DFT results

Calculations on the (11$\bar{2}$0) surface plane of LaY (#187) (8.9 Å film) with vdW-DF-C09 (remark: doubtful: it includes the strain energy of another functional's geometry) yield a surface energy per unit area of 1.22 J m-2.